Computed values

GGA-PBEsol predicts that YHf2Al4 (I4/mmm) (-1.6% biaxial strain in the (001) plane) has an atomic volume of 19 Å3/atom.

In the lab, unstrained SiO2 (tridymite) shows a refractive index of 1.47 (average). DSH predicts that SiO2 (P6322) (-2.4% uniaxial strain along [11-20], other dimensions held) has a strong-absorption onset (α = 10 μm⁻¹) of 12.62 eV, a reflectance (589 nm) of 2.338 %, a real part of the complex refractive index at 589 nm of 1.361, a k (589 nm) of 0.000, a real part of the complex refractive index at 193 nm of 1.400 and a k (193 nm) of 0.000.

As measured, unstrained HfS3 (ZrSe3 type, P21/m) has an optical gap of 2.8 eV (optical absorption). r2SCAN+D3(BJ) gives HfS3 (P21/m) (-1.5% uniaxial strain along [100]) a calculated E_gap of 1.4 eV.

GGA-PBEsol predicts that Hg5Sn2S7 (C2/m) (at 2 GPa) has a calculated E_gap of 0.0 eV.